Simulation summary

formula, space group, case, method, remark, highest phonon wavenumber at q = 0 (without LO–TO splitting) [cm-1]
Rh2CuInB, No. 123, -, MACE-MPA-0 (machine-learned potential), without LO-TO splitting, 558
CsK2AsO4, No. 121, 10 GPa, GGA-PBEsol, without LO-TO splitting, 816
LaNiSi, No. 109, -, HSE, without LO-TO splitting, 302
AsOF, No. 2, -, r2SCAN+D3(BJ), without LO-TO splitting, 711
In4NPAs2, No. 82, -, GGA-PBEsol, without LO-TO splitting, 473
Hf4PtPd, P4/mmm, +1.2% uniaxial strain along [001], r²SCAN, without LO-TO splitting, 175
Rb3SeO4F, No. 215, -, r²SCAN, without LO-TO splitting, 857
Cd2Zn2S3Te, P3m1, -, GGA-PBEsol, without LO-TO splitting, 320
Ge2N2O, Cmc21, -, GGA-PBEsol, without LO-TO splitting, 881
Ca3Cu2Zn2P4, P-3m1, -3% uniaxial strain along [0001], PET-MAD-S 1.6 (machine-learned potential), without LO-TO splitting, 319
Ag2RbPS4, No. 121, at the lattice parameters of Na2RbPS4, SOGGA, without LO-TO splitting, 480
KLi2AsS4, No. 121, -, SevenNet-0 (machine-learned potential), without LO-TO splitting, 357